amorphous phase of InGaZnO4 (270 K/ps quench), O atom (bonded to 1 In and 3 Zn; 3.24 Å from the defect) at an O vacancy (charge 0; the missing O was bonded to 2 Ga and 1 Zn; nearest metals Zn at 1.6 Å, Ga at 1.8 Å, Ga at 1.8 Å, Zn at 3.2 Å and In at 3.4 Å); LAK on r2SCAN geometries (remark: such values missed their lab check; a learned potential made the glass); oxygen-17 quadrupolar coupling C_Q 1.47 MHz
calcium- and tantalum-doped TiO2 anatase (1 Ca and 2 Ta in place of titanium in 16 formula units), lowest-energy configuration found, zero stress, space group P1, axes of the ideal anatase cell with a ≤ b; PBEsol on r2SCAN+rVV10 geometries (remark: not checked against measurements); ⟨Z*aa⟩ of Ta 7.83 e; bb component of the Born effective charge tensor averaged over Ta sites 6.45 e; ⟨Z*cc⟩ of Ta 6.61 e; ⟨Z*aa⟩ of O -3.14 e; bb component of the Born effective charge tensor averaged over O sites -3.10 e; ⟨Z*cc⟩ of O -2.74 e
alpha-quartz SiO2, niobium dopant on a silicon site, most stable geometry for each charge state; DFT-r2SCAN (remark: the supercell may bias an open shell's anisotropy; not checked against measurements); P_min (q = -1, EF at VBM), lowest principal value of the elastic dipole tensor Pij (P > 0 for expansion) 1.6 eV; intermediate principal double-force moment of the defect (elastic dipole, positive = expansive), charge -1, Fermi level at the top of the valence band 4.4 eV; highest principal component of the elastic dipole tensor, P_max (charge state -1, Fermi level at the valence band maximum, positive for expansion of the host) 8.7 eV
Si(111) capped by a monolayer of Cl, one on each topmost Si, etch step H(g) → H (on its neighbour Si), with none of the surface's bonds parted (the first reaction of H• near the Si-Si back bond of (*Si)3SiCl), in-plane supercell area: 1.15 nm2; r2SCAN+rVV10; Si-H distance of the newly formed bond in the product 1.58 Å
clean copper (111) surface, p-toluidine adsorbed, 0.88 nm² periodic slab model; transition-state theory on rev-vdW-DF2//r2SCAN+rVV10 (remark: this method missed its lab check on desorption); molecular desorption activation energy from the local Arrhenius slope at 250 °C 0.88 eV; log10[k_des,mol (s⁻¹)] at 150 °C 7.3; log10[k_des,mol (s⁻¹)] at 250 °C 9.3; log10[k_des,mol (s⁻¹)] at 350 °C 10.7; log10[k_des,mol (s⁻¹)] at 450 °C 11.6
adsorbate-free Rh(111), O atom (in O2; bonded to O, and to Rh of the surface) of reacted O3 (split into O (on Rh) and O2 (on Rh)), at a coverage of 1.01/nm²; r2SCAN on r2SCAN+rVV10 geometries (remark: other products may be lower); atoms-in-molecules (AIM) charge on O in the ground state -0.35 e; Bader atomic charge q(O) in the core-hole final state, hole charge counted -0.29 e; Bader electrons gained by the adsorbate upon core-hole creation (overestimates the charge transfer) 0.85
amorphous In-Ga-O with In:Ga = 2:1, Ga atom (bonded to 4 O; 2.57 Å from the defect) at an O vacancy (charge 0; the missing O was bonded to 2 In and 1 Ga; nearest metals In at 1.7 Å, In at 1.7 Å, Ga at 2.6 Å, Ga at 3.1 Å and Ga at 3.3 Å); LAK on r2SCAN geometries (remark: such values missed their lab check; a learned potential made the glass; it may ionize in a larger cell); ⁷¹Ga quadrupolar coupling constant C_Q -16.3 MHz
cluster of 6 Mo atoms on Ti(0001), without surface reaction; r2SCAN+rVV10 (remark: this method missed its lab check; rests on an intact structure that is metastable against reacting with the surface; the slab's magnetism may be an artefact); energy of the heaped or upright form less the flat-lying form 0.60 eV
AlHI* → AlH* + I* on Mo(110); harmonic transition-state theory on r2SCAN+rVV10//rev-vdW-DF2 (remark: the same calculation in rev-vdW-DF2 missed its lab check on barriers; an adsorbate has partly split); log10 of the rate constant of the forward reaction in s⁻¹ at 200 °C 11.9; log10 of the rate constant of the forward reaction in s⁻¹ at 300 °C 11.9; log10 of the rate constant of the forward reaction in s⁻¹ at 400 °C 12.0
oxygen vacancy near the a-HfO2/a-InGa3Zn2O8 interface, 0.9 Å into the amorphous HfO2 from interface 2, total charge +1, reaction: H in the O vacancy → the vacancy + H on a nearby anion; DFT-r2SCAN (remark: one path at one site in one model; the products have a lower arrangement; not checked against measurements); back-reaction barrier, Eb,rev 0.06 eV; energy difference between final and initial states, E_f − Ei 1.57 eV
Ta(HN(CH3)2)(NH2) adsorbed on N-terminated ε-TaN(10-11); RPBE//rev-vdW-DF2 (remark: the same calculation in rev-vdW-DF2 missed its lab check); E_f (vs. Ta(s), CH4(g), NH3(g), H2(g)) 1.12 eV
MoP4 (C2/c, no. 15), r2SCAN-relaxed structure, a < c < b; DFT-PBEsol; resistivity times electron mean free path (same λ for all states, from the directional mean of the conductivity) 113 ×10⁻¹⁶ Ω m²
freestanding (001)-oriented tetragonal Hf0.5Zr0.5O2 (P42/nmc) thin film with a thickness of 6 cation layers, bare 2×1 slab, Hf and Zr on alternating cation planes, indices based on a 3.6 × 3.6 × 5.2 Å unit cell; r2SCAN+rVV10 (remark: not checked against measurements; it may have no barrier to the lower form; only metastable); average bond length of 2-fold coordinated surface O 2.02 Å; avg. Bader charge of surface O (CN = 2) -1.27 e; average bond length of 4-fold coordinated surface O 2.25 Å; avg. Bader charge of surface O (CN = 4) -1.33 e
clean C54-TiSi2(001) slab, F atom (bonded to C; F-C 1.35 Å; one of 2 alike) of intact adsorbed hexafluorobutadiene, at a coverage of 0.64/nm²; r2SCAN ΔSCF on r2SCAN+rVV10 geometries (remark: not checked against measurements; the thin slab distorts; the surface is metastable, as it has a lower form; at best metastable, as a reacted form is lower); F 1s core-electron binding energy (CEBE) shift vs. isolated C4F6 (F attached to C, 1.31 Å from the adjacent heavy atom), with the work function of the surface without adsorbate added -3.78 eV; initial-state part of the F 1s shift (relative to F bonded to C in gaseous C4F6, 1.31 Å from its heavy neighbour, after adding the adsorbate-free surface's work function) -1.26 eV; final-state (screening) part of the F 1s shift (relative to F bonded to C in gaseous C4F6, 1.31 Å from its heavy neighbour, after adding the adsorbate-free surface's work function) -2.52 eV
amorphous In-Ga-Zn oxide (In:Ga:Zn = 2:1:1), O atom (bonded to 3 In and 1 Zn; 2.82 Å from the defect) at an O vacancy holding two H (charge 0; as two H on metals; the missing O was bonded to 1 In, 1 Ga and 2 Zn; nearest metals In at 1.9 Å, Ga at 2.0 Å, Zn at 2.1 Å, Zn at 2.2 Å and Zn at 3.6 Å); DFT-r2SCAN (remark: such values missed their lab check; a learned potential made the glass); oxygen-17 quadrupolar coupling C_Q -2.04 MHz; asymmetry parameter of the nuclear quadrupole interaction 0.27
Rh2Si-terminated MnP-type RhSi(101) / 7 atomic planes of Ta-terminated rock-salt TaN(111) / Rh2Si-terminated MnP-type RhSi(101) junction, bottom/middle/top, surface cell ratio 4:12:4, ε_max = 3.1%, in-plane rotation of close-packed rows between adjacent crystals 11° (lower interface), 11° (upper interface), leads co-oriented; r2SCAN + Landauer transport (remark: this method missed its lab check on sharp joins of pure metals; an idealized interface; a layer is distorted or partly rebuilt; sensitive to the cell, as the crystal has few channels); specific resistance (resistance × area) 21.5 fΩ m²; 1 − T̄ (T̄ = mean electron transmission probability) 80.0 %; Landauer conductance per unit area 0.03721 ×10¹⁵ S/m²
gas-phase dissociation SnMe3(NH2)⁺ → SnMe2(NH2) + CH3⁺; ωB97M-V//ωB97X-D3(BJ) (remark: not checked against measurements); energy change on dissociation at 0 K 4.44 eV
the gas-phase reaction ZnEtCl → ZnHCl + C2H4; r2SCAN-D4//PBE0-D3(BJ) (remark: not checked against measurements); reaction enthalpy ΔHr at T = 298 K 112.8 kJ/mol
gas-phase reaction Bi(iPr)3 → BiH(iPr)2 + propene; transition-state theory on CCSD(T)//ωB97M-V (remark: not checked against measurements); log10 k∞ (s⁻¹) at 200 °C -10.6; log10 k∞ (s⁻¹) at 300 °C -6.3; log10 k∞ (s⁻¹) at 400 °C -3.4
Sb-doped Ge (Fd-3m, 6.8×10²⁰ cm⁻³, 1.56 at.% substitutional Sb), periodic dopants in charge state q = 0, undoped lattice parameters from r2SCAN, w/o SOC, CB edge taken as Ec(L); DFT-r2SCAN (remark: not checked against measurements); Fermi level relative to the conduction band minimum in the rigid-band model of the undoped host with the same number of electrons 0.409 eV; density of states at EF with the host bands unperturbed and EF shifted to give the same electron concentration 4.4e+21 per eV per cm³
amorphous Ga-Zn-O with Ga:Zn = 1:2, Zn atom (neighbours O at 1.91, 1.91 and 2.03 Å; H at 1.71 Å; nearest metal Zn at 2.61 Å; 1.71 Å from the defect) at an O vacancy holding two H (charge 0; as two H on metals; the missing O was bonded to 1 Ga and 3 Zn; nearest metals Zn at 1.6 Å, Ga at 1.9 Å, Zn at 1.9 Å, Zn at 3.0 Å and Zn at 3.2 Å); HSE06 ΔSCF on r2SCAN geometries (remark: not checked against measurements; a learned potential made the glass); XPS chemical shift ΔEb of the Zn 2p level relative to its mean in the defect-free film -0.45 eV
AlH(N(CH3)3)(a) → AlH(a) + N(CH3)3(a) on mixed Al/Ni-terminated NiAl (110); rev-vdW-DF2 (remark: this method puts whole depositions too far uphill); energy change of the surface reaction, each species adsorbed on its own 0.06 eV
non-crystalline In–Ga–Zn oxide with [In]:[Ga]:[Zn] = 10:1:1, O atom (bonded to 4 In at 2.11 to 2.33 Å), quenched sample no. 1, free of defects; DFT-r2SCAN (remark: such values missed their lab check; a learned potential made the glass; the sign means little, as η is near 1); oxygen-17 quadrupolar coupling C_Q 2.26 MHz; asymmetry parameter of the nuclear quadrupole interaction 0.99
amorphous Ga-Zn-O with Ga:Zn = 5:1, O atom (bonded to 3 Ga at 1.86 to 1.93 Å) (the 2nd highest in coupling of 3 such), quenched sample no. 1, free of defects; HSE06 on r2SCAN geometries (remark: such values missed their lab check; a learned potential made the glass); oxygen-17 quadrupolar coupling C_Q 6.37 MHz